Calculated properties

[r2SCAN] Co2GaSbV2 (space group I-42d), 600 K: lattice thermal conductivity = 7.5 W m⁻¹ K⁻¹, isotopically pure lattice thermal conductivity = 7.5 W m⁻¹ K⁻¹, lattice thermal conductivity at a crystallite size of 100 nm = 5.1 W m⁻¹ K⁻¹, thermal diffusivity α (lattice only) = 2.8 mm²/s, volumetric heat capacity at constant volume = 2.72 MJ/(m³ K), anharmonic phonon linewidth as a percentage of phonon frequency (weighted by heat capacity) = 1.3
[r2SCAN+U] CrMoO6Ti (space group P42nm), 300 K: lattice thermal conductivity κL in the a direction = 6.4 W m⁻¹ K⁻¹, lattice contribution to the b-axis thermal conductivity = 6.4 W m⁻¹ K⁻¹, κ_lat (c axis) = 6.3 W m⁻¹ K⁻¹
[r2SCAN] LaNiSb (space group F-43m), 300 K: lattice thermal conductivity = 1.5 W m⁻¹ K⁻¹, isotopically pure lattice thermal conductivity = 1.5 W m⁻¹ K⁻¹, lattice thermal conductivity at a crystallite size of 100 nm = 1.4 W m⁻¹ K⁻¹, thermal diffusivity α (lattice only) = 0.90 mm²/s, volumetric heat capacity at constant volume = 1.68 MJ/(m³ K), anharmonic phonon linewidth as a percentage of phonon frequency (weighted by heat capacity) = 6.3
[r2SCAN] AgAsO4 (space group C2/c), 300 K: lattice thermal conductivity = 9.2 W m⁻¹ K⁻¹, isotopically pure lattice thermal conductivity = 9.3 W m⁻¹ K⁻¹, lattice thermal conductivity at a crystallite size of 100 nm = 6.1 W m⁻¹ K⁻¹, thermal diffusivity α (lattice only) = 4.6 mm²/s, volumetric heat capacity at constant volume = 2.01 MJ/(m³ K), anharmonic phonon linewidth as a percentage of phonon frequency (weighted by heat capacity) = 1.4
[r2SCAN] Cs3F9Rh2 (space group P63/mmc), 300 K: lattice thermal conductivity = 0.59 W m⁻¹ K⁻¹, isotopically pure lattice thermal conductivity = 0.59 W m⁻¹ K⁻¹, lattice thermal conductivity at a crystallite size of 100 nm = 0.53 W m⁻¹ K⁻¹, thermal diffusivity α (lattice only) = 0.33 mm²/s, volumetric heat capacity at constant volume = 1.82 MJ/(m³ K), anharmonic phonon linewidth as a percentage of phonon frequency (weighted by heat capacity) = 6.6
[r2SCAN] Ca4O9Ta2 (space group P21/c), 600 K: lattice thermal conductivity κL in the a direction = 1.6 W m⁻¹ K⁻¹, lattice contribution to the b-axis thermal conductivity = 1.8 W m⁻¹ K⁻¹, κ_lat (c axis) = 1.6 W m⁻¹ K⁻¹
[r2SCAN] Mg2S2SeZn (space group Cmc21), 300 K: lattice thermal conductivity = 11 W m⁻¹ K⁻¹, isotopically pure lattice thermal conductivity = 12 W m⁻¹ K⁻¹, lattice thermal conductivity at a crystallite size of 100 nm = 5.5 W m⁻¹ K⁻¹, thermal diffusivity α (lattice only) = 7.0 mm²/s, volumetric heat capacity at constant volume = 1.64 MJ/(m³ K), anharmonic phonon linewidth as a percentage of phonon frequency (weighted by heat capacity) = 0.99
[r2SCAN] AlCu2GaS2Se2 (space group C2), 600 K: lattice thermal conductivity = 2.9 W m⁻¹ K⁻¹, isotopically pure lattice thermal conductivity = 2.9 W m⁻¹ K⁻¹, lattice thermal conductivity at a crystallite size of 100 nm = 1.6 W m⁻¹ K⁻¹, thermal diffusivity α (lattice only) = 1.4 mm²/s, volumetric heat capacity at constant volume = 2.02 MJ/(m³ K), anharmonic phonon linewidth as a percentage of phonon frequency (weighted by heat capacity) = 6.2
[r2SCAN] Sm2O2S (space group P-3m1), at 600 K: lattice thermal conductivity = 6.8 W m⁻¹ K⁻¹, isotopically pure lattice thermal conductivity = 6.9 W m⁻¹ K⁻¹, lattice thermal conductivity at a crystallite size of 100 nm = 4.6 W m⁻¹ K⁻¹, thermal diffusivity α (lattice only) = 3.0 mm²/s, volumetric heat capacity at constant volume = 2.24 MJ/(m³ K), anharmonic phonon linewidth as a percentage of phonon frequency (weighted by heat capacity) = 2.6
[r2SCAN] BiGeO6Sb (space group P312), 600 K: lattice thermal conductivity κL in the a direction = 3.6 W m⁻¹ K⁻¹, lattice contribution to the b-axis thermal conductivity = 3.6 W m⁻¹ K⁻¹, κ_lat (c axis) = 2.6 W m⁻¹ K⁻¹
[r2SCAN] Gd2IrO6 (space group P212121), 300 K: lattice thermal conductivity κL in the a direction = 3.8 W m⁻¹ K⁻¹, lattice contribution to the b-axis thermal conductivity = 3.9 W m⁻¹ K⁻¹, κ_lat (c axis) = 3.5 W m⁻¹ K⁻¹
[r2SCAN] CoMn2S8Ti2 (space group C2/m), 600 K (remark: metallic, and in good metals electrons carry most of the heat; the lattice part leaves out scattering by electrons, so may be too high): lattice thermal conductivity = 1.5 W m⁻¹ K⁻¹, isotopically pure lattice thermal conductivity = 1.5 W m⁻¹ K⁻¹, lattice thermal conductivity at a crystallite size of 100 nm = 1.3 W m⁻¹ K⁻¹, thermal diffusivity α (lattice only) = 0.63 mm²/s, volumetric heat capacity at constant volume = 2.30 MJ/(m³ K), anharmonic phonon linewidth as a percentage of phonon frequency (weighted by heat capacity) = 7.6